Simulation summary

β-Ga2O3 in C2/m, monoclinic, lithium-for-gallium substitution adjacent to an aluminum-for-gallium substitution, charge -1, spin 1/2, on the Ga site with 4 O at a mean 1.84 Å and the Ga site with 6 O at a mean 2.00 Å, about C1 symmetry, nucleus: O with 2 Ga at 2.01 Å and 1 Li at 2.05 Å, with the most spin | hybrid DFT (HSE06) | l = 1 component of the spin population in the atom's PAW sphere 0.720 electrons
thermal ALD growth of Rh on the Rh(111) surface with (η5-C5H5)Rh(η4-C4H6), HI and H2 pulsed in that order, doses: 10 Pa for 2 s then 100 Pa for 10 s then 100 Pa for 10 s, with 5 s purges | a mean-field microkinetic model on r2SCAN+rVV10//rev-vdW-DF2 (worse than guessing on published processes) (remark: this model missed its lab check; the precursor already loosens a ligand as it lands; the model has no sink for the precursor's carbon, so any that stays limits growth; the slab's lower magnetic state isn't used; self-limited growth; not yet steady) | net Rh atom uptake per ALD cycle at 200 °C 0.48 atoms/nm²
free sheet of graphene, one impact of a neutral 25 eV Ne atom, incident along the normal, aimed at a point 0.1 Å from the highest C atom, on a line that passes 0.10 Å from C at the top and 1.36 Å from C at the top, slab at 0 K, depths below the host's highest atom, negative above it | r2SCAN molecular dynamics (remark: one trajectory, not a mean) | ΔE_pot at 0.8 fs 0.00 eV | ΔE_pot at 5 fs 0.36 eV | ΔE_pot at 9.3 fs 3.37 eV | ΔE_pot at 14.7 fs 14.40 eV | ΔE_pot at 15.8 fs 15.35 eV | ΔE_pot at 35.3 fs 14.11 eV
monolayer H-MoTe2 on a polar monolayer of CuInP2S6, √3×√3 on 1×1 cells, rotated by 30°, the polar layer strained to fit, the polar layer's dipole away from H-MoTe2, which lies on its side without the Cu | rev-vdW-DF2 (remark: not checked against measurements; sensitive to the choice of valence shells) | interlayer BE 19.87 meV Å⁻² | perpendicular distance between facing atomic planes of neighbouring layers 3.290 Å
reaction Ir(EtCp)(CO)2(g) + 1/2 O3(g) → Ir(s) + cyclo[C(CHCH3)CHCHCHCH](g) + 2 CO(g) + 1/2 O2(g) + 1/2 H2O(g) | CCSD(T) with measured sublimation enthalpies | ΔHr at 298 K 0.05 eV
ordered In0.125Al0.875N in Cm, monoclinic, gold-for-indium substitution, atomically ordered alloy | DD-RSH-CAM | no-phonon line energy for electron trapping by the defect in charge state 0 2.69 eV | relaxation energy for electron capture in charge state 0 0.57 eV | avg. phonon energy (e⁻ capture at q = 0) 74 meV | configuration-coordinate crossing-point barrier for electron capture by the 0 charge state 1.98 eV | peak photon energy emitted if electron capture by the 0 charge state is radiative 2.12 eV | spectral width of the emission at T = 300 K (e⁻ capture, initial q = 0) 0.51 eV
RhSi in Pnma, orthorhombic, palladium-for-silicon substitution | PBEsol on r2SCAN geometries (remark: not checked against measurements) | defect formation energy of dissolved Pd, chemical potentials fixed by bulk Pd and bulk Si 3.10 eV
tetragonal SrTiO3 in I4/mcm, tetragonal, cobalt-for-titanium substitution, q = +1, S = 1, approximate C1 symmetry | hybrid DFT (HSE06) (remark: a lower, rearranged state exists; some of the distortion may be the host's own) | total spin population on the Co atoms 1.79 electrons | total spin population on the O atoms 0.20 electrons | total spin population on the Sr atoms 0.02 electrons | total spin population on the Ti atoms 0.00 electrons
(-111)-oriented β-ZrF4 surface, ligand transfer F* + Hhfac → hfac* + HF, which hands hfac to a top Zr atom (originally bonded to 6 F), 1.80 nm² supercell | rev-vdW-DF2//r2SCAN+rVV10 (remark: not checked against measurements) | pre-reaction adsorption energy, negative for a bound state -0.76 eV | reaction energy ΔE = E(separated products) − E(separated reactants) 0.02 eV | E(adsorbed products) − E(separated reactants) 0.03 eV | product desorption energy -0.01 eV
fluorinated monoclinic HfO2(-111), with 18.3 F per nm², C atom (bonded to 2 C and 2 Co) of intact adsorbed dicobalt hexacarbonyl tert-butylacetylene, coverage 0.76 per nm² | r2SCAN+rVV10 (remark: the surface is metastable, as it has a lower form; a bond of the surface opens) | d_min(C–C) 1.34 Å | C-C bond length (max) 1.50 Å | distance from C to its nearest bonded Co neighbour 1.96 Å | distance from C to its farthest bonded Co neighbor 1.98 Å | height z (z = 0 at the top heavy atom of the adsorbate-free surface) 3.9 Å
amorphous GeS2 with one added Ni atom, in charge state +2, EF = (E_VBM + E_CBM)/2, averaged over the most favourable site per cell | HSE06 on r2SCAN geometries (remark: not checked against measurements; a learned potential made the glass; the guest binds to a flaw of the glass in some cells) | solution energy relative to a free Ni atom -2.32 eV
otherwise clean GaAs(111)A-2×2, reaction H2(g) + Cl* → H* + HCl(g) (exchange with a surface group; the molecule's H atom bonds to the surface group's Cl atom, and the rest of the molecule stays on the surface) at a surface Ga atom, co-adsorbed H on an adjacent As, slab supercell with 1.66 nm² surface area per side | transition-state theory on HSE06-D3(BJ)//r2SCAN+rVV10 (remark: not checked against measurements; the products lie above the transition state) | log₁₀ of the rate of crossing the barrier from the gas, per free site, in s⁻¹, at p = 1 Torr and T = 400 °C -1.3 | log₁₀ of the rate of crossing the barrier from the gas, per free site, in s⁻¹, at p = 1 Torr and T = 550 °C 0.0 | log₁₀ of the rate of crossing the barrier from the gas, per free site, in s⁻¹, at p = 1 Torr and T = 700 °C 0.9
all-amorphous HfO2-on-InGaZn4O7 stack, O atom (bonded to 1 Zn at 1.95 Å and 2 Hf at 2.05 to 2.16 Å; 4.1 Å from the defect's centre; at the interface) at an O vacancy with added 2 H (charge +4; 1.2 Å into the amorphous InGaZn4O7 from the interface) in a stack | r2SCAN ΔSCF on HSE06 geometries (remark: atoms' shifts narrowly missed their lab check; one small model of the interface; includes a wider rearrangement of the stack; the passivant doesn't stay bonded at the defect) | core-level O 1s binding-energy shift (relative to the mean line inside the atom's own layer without the defect) -0.17 eV
the first intermediate in the aqueous cleavage of the Si-Ge bond of SiH2(GeH3)-GeH3 (a cluster model of SiGe) by F⁻, 4 further explicit waters, etchant at 1 mol/L, associative path; at this point: adduct | ωB97M-V/SMD//B3LYP-D4 | WBI of the Si–Ge bond to the leaving group 0.95 | partial charge on the central Si from IAO population analysis 0.63 e | IAO charge on the leaving Ge 0.16 e | Si-F WBO (newly formed bond) 0.33
HfF4(100), ligand transfer F* + SiCl4 → Cl* + SiFCl3, which hands Cl to a top Hf atom (originally bonded to 6 F; already with 2 Cl in place of as many F), 1.52 nm² cell | ωB97M-V//r2SCAN+rVV10 (remark: r2SCAN+rVV10 missed its lab check on barriers; other bonds change too) | backward barrier from the adsorbed product state 1.54 eV
H_i in a-In-Si-O (In:Si = 5:1), EF − E_CBM = 0, Δμ = 0 with respect to ½H2 | HISS (remark: a learned potential made the glass; not checked against measurements; some of its traps are shallow in r2SCAN, and may ionise in a larger cell) | std. dev. of formation energy over sites, q = -1 0.44 eV
fivefold site on the (01-12) surface of GaF3, ligand transfer F* + BCl3 → Cl* + BFCl2, which hands Cl to a top Ga atom (originally bonded to 5 F; already with 2 Cl in place of as many F), 2.01 nm² supercell | RPBE//r2SCAN+rVV10 (remark: not checked against measurements; other bonds change too) | reaction energy ΔE = E(separated products) − E(separated reactants) 0.18 eV | E(adsorbed products) − E(separated reactants) 0.38 eV | product desorption energy -0.20 eV
amorphous In-Ga-Zn oxide (In:Ga:Zn = 2:3:1), O atom (bonded to 1 In, 2 Ga and 1 Zn; 2.47 Å from the defect) at an O vacancy holding two H (charge +2; as one H on metal and a hydroxyl; the missing O was bonded to 1 In and 2 Ga; nearest metals Ga at 1.8 Å, In at 2.2 Å, Ga at 2.5 Å, Ga at 3.4 Å and Ga at 3.8 Å) | DFT (r2SCAN) (remark: not checked against measurements; a learned potential made the glass; without the cell's charged background, about 0.2 eV higher per unit of positive charge; with the core hole its sign may differ) | initial-state O 1s binding energy relative to the average for oxygen in the defect-free film 1.41 eV | O 1s BE shift (initial state only, same atom, defective minus pristine) 0.33 eV
ordered Mg0.75Cd0.25Te in P-43m, cubic, erbium-for-magnesium substitution, atomically ordered alloy | G0W0@r2SCAN + r2SCAN+rVV10 relaxation energies (remark: the carriers may be the host's own; spin-orbit coupling matters here, and is left out; the host's gap may be too narrow; not converged with the cell's size; not checked against measurements; 4f levels left out) | (+/-) CTL above the VBM 2.86 eV
Zn2SnO4 (P4122) doped to 1.5×10²¹ cm⁻³ with Ta on the Sn sublattice (12.5% of sites), periodic dopants in the neutral charge state, lattice vectors of the r2SCAN-relaxed undoped host, spin-orbit effects omitted | DFT (r2SCAN) (remark: the same calculation in HSE06 missed its lab check) | calculated bandgap shift of the undoped host with the same number of added electrons and a uniform compensating background -0.021 eV | blue shift of the absorption edge of the undoped host at the same electron concentration in jellium 1.362 eV | optical mass m_opt with the donors replaced by host atoms and jellium at the same free-electron count 0.469 m₀ | unscreened plasma frequency of the undoped host with the same number of electrons in a jellium background 2.13 eV
OSG (SiCOH) with one methyl group per three Si atoms (modeled as Si30C10O55H30), reaction Si-O + HBr → Si-Br + H-O of one molecule with one Si-O bond, one typical site, d(Si–O) = 1.62 Å, ∠Si–O–Si = 137°, attacked Si coordination 4 O, leaving O coordination 2 Si, molecule not yet present | r2SCAN+rVV10 (remark: the glass is a bond-switching model) | Bader effective charge of the Si being attacked 3.27 e | AIM charge on the departing oxygen atom -1.63 e
gas-phase dissociative ionization e⁻ + Te(tBu)Cl → TeCl⁺ + tBu + 2 e⁻ | CCSD(T)//ωB97X-D3(BJ) (remark: not checked against measurements) | thermodynamic threshold energy at 0 K 10.98 eV
α-Al2O3 in R-3c, interstitial Ag, charge +2, spin 1/2, about Ci symmetry, nucleus: Ag with 6 O at 2.07 to 2.18 Å and 2 Al at 2.30 Å, part of the defect and with the most spin | PBEsol on HSE06 geometries (remark: transition-metal guests' couplings missed their lab check; the orbital term is left out, and may be large) | axial component b of the ¹⁰⁷Ag hyperfine tensor (A∥ = A_iso + 2b) 29.4 MHz
substitutional Mg on one Al site 5.7 Å below the Al-terminated NiAl(100) surface | RPBE on rescaled rev-vdW-DF2 geometries (remark: the same calculation in rev-vdW-DF2 missed its lab check on pure metals; the clean slab may be magnetic) | substitutional energy of Mg at the Al site (μ_Mg and μ_Al from the pure solids) 0.89 eV